Simulation summary

Cs2ScCl5 [P4/mmm] | HSE06 | calculated width of the largest electronic gap close to E_F 5.069 eV | calculated energy of the lowest unoccupied state relative to the highest occupied state 5.069 eV
AuPd₃Sb₆Sn₂ [R-3], (0001) face, 11.3 Å thick film | r²SCAN | workfunction 4.38 eV
Pt₅S₄Se₆ [P-3m1], neutral Se vacancy (site 3 of 3), 60 atoms per supercell | HISS | calculated energy of the lowest unoccupied state relative to the highest occupied state 0.139 eV
CoSiZr [Pnma], (100) face, 6.4 Å thick film | r²SCAN | calculated band-gap energy 0.00 eV
Al₅Lu₃O₁₂ [Ia-3d], Y-on-Lu substitution, 1-in-12 replacement | HSE06 | a 11.91 angstrom | mean distance between the dopant and its 8 nearest neighbours 2.362 angstrom | ΔV/V (per-atom volumes) 0.186 %
BrCa₂H₃ [P-3m1] | PET-OMat-S (machine-learned potential) | VRH shear modulus G 26.40 GPa | Young's modulus (Voigt–Reuss–Hill average) 65.37 GPa | VRH Poisson's ratio 0.238 | v_L (polycrystal) 5.095 km/s | transverse sound velocity v_t of the polycrystalline aggregate 2.987 km/s | Debye temperature Θ_D from the average sound velocity 397.5 K
Pd₂RuTa [P4/mmm], Mn-on-Ru substitution, 1-in-8 replacement | PBEsol | a 3.817 angstrom | unit cell dimension c 4.023 angstrom | mean distance between the dopant and its 12 nearest neighbours 2.745 angstrom | ΔV/V (per-atom volumes) -0.021 %
Pb₃SSe₂ [P2₁/m], (010) face, 4.3 Å thick film | PBEsol | surface energy 0.27 J m-2
Co₃NiPt₃ [R3m], Pd-on-Pt substitution (next to 3 Ni and 9 Pt), 8.33% Pd doping | PBEsol | a 2.644 angstrom | unit cell dimension c 44.17 angstrom | mean distance between the dopant and its 12 nearest neighbours 2.694 angstrom | ΔV/V (per-atom volumes) -0.246 %
Cd₇SSe₂Te₄ [Cm], neutral Cd vacancy (site 3 of 7), 28 atoms per supercell | LDA | calculated width of the largest electronic gap close to E_F 0.338 eV | calculated energy of the lowest unoccupied state relative to the highest occupied state 0.000 eV
Cu₂GeSe₃TeZn [Amm2] | r²SCAN | volume 23.1 Å³/atom
AlGaIr₂O₈ [Imm2] | HSE06 | volume 9.9 Å³/atom
HfPtGa6 [R-3m], neutral Pt vacancy, 32-atom cell, from the pure elements | r²SCAN | formation energy E_f 2.22 eV
Mo₃Si₂V₃ [R32] | HSE06 | calculated band-gap energy 0.00 eV
double perovskite IrMgO₆Sm₂ | PBEsol (remark: doubtful) | volume 11.7 Å³/atom
GaLa₂Te [Cmcm], (001) face, 8.7 Å thick film | r²SCAN | average distance from each atom to its closest neighbor 3.033 angstrom | slab thickness between the outermost nuclei 7.205 angstrom | shortest interatomic distance 2.576 angstrom
AcAsOZn [P4/nmm], (100) face, 4.1 Å thick film | HSEsol | calculated band-gap energy 1.65 eV
orthorhombic B₂Ru, Sb-on-Ru substitution, 12.5% Sb doping | r²SCAN | a 2.911 angstrom | cell parameter along the b axis 4.706 angstrom | unit cell dimension c 4.074 angstrom | mean distance between the dopant and its 8 nearest neighbours 2.324 angstrom | ΔV/V (per-atom volumes) 3.579 %
ScSe₃Si, 2D slab | HSE06 | VBM depth below vacuum 6.80 eV
Bi₂Cs₅Cu [R-3m] | HSE06 | volume 47.7 Å³/atom
Ir₉PtW₂ [P4/mmm], neutral W-on-Ir antisite defect (site 3 of 4), 48 atoms per supercell | HLE17 | D(E) averaged from about 0.4 eV below to about 0.4 eV above E_F 0.772 states/eV per atom
Pd8AgGa2 [C2/m] | PET-OMAD-S (machine-learned potential) | VRH shear modulus G 45.06 GPa | Young's modulus (Voigt–Reuss–Hill average) 124.0 GPa | VRH Poisson's ratio 0.376 | v_L (polycrystal) 4.466 km/s | transverse sound velocity v_t of the polycrystalline aggregate 1.993 km/s | Debye temperature Θ_D from the average sound velocity 273.8 K
AlNbO₆Sr₂ [Fm-3m], Zr-on-Sr substitution, 1-in-8 replacement | PBE0 | calculated width of the largest electronic gap close to E_F 2.956 eV | calculated energy of the lowest unoccupied state relative to the highest occupied state 2.303 eV
Ca₂O₃V [C2/m] | PBEsol | calculated width of the largest electronic gap close to E_F 0.639 eV | calculated energy of the lowest unoccupied state relative to the highest occupied state 0.639 eV
Hf₄SSe₆Te [P3m1], I-on-Se substitution (site 6 of 6), 1-in-24 replacement | LDA | D(E) averaged from about 0.4 eV below to about 0.4 eV above E_F 0.223 states/eV per atom
AlGa₄N₂P₃ [R3m] | PET-OMAD-S (machine-learned potential) | B_0 101 GPa
PbSe₂Sn, neutral Pb-on-Sn antisite defect in a sheet, 36 atoms per supercell | HSE06 (remark: doubtful) | EA 4.81 eV
Nb2RhAl3 [P63/mmc], (10-10) surface, 13.5 Å film | MS0 | workfunction 3.88 eV
Co₅MoRuTa [Amm2] | LDA | D(E) averaged from about 0.4 eV below to about 0.4 eV above E_F 1.013 states/eV per atom
Mo₂SeTe₃ [C2/m], 2D slab, 2-layer-thick film | r²SCAN+rVV10 | EA 4.14 eV
SbSI [C2/m], Se substituting for I, 1 in 12 | rVV10 | calculated width of the largest electronic gap close to E_F 1.163 eV | calculated energy of the lowest unoccupied state relative to the highest occupied state 0.000 eV [expt.: undoped SbSI (phase not stated): band gap = 1.84 eV (indirect, microrods)]
HfPdGe [P63mc], neutral Ge-on-Pd antisite, 36-atom cell | HSE06 | D(E) averaged from about 0.4 eV below to about 0.4 eV above E_F 0.236 states/eV per atom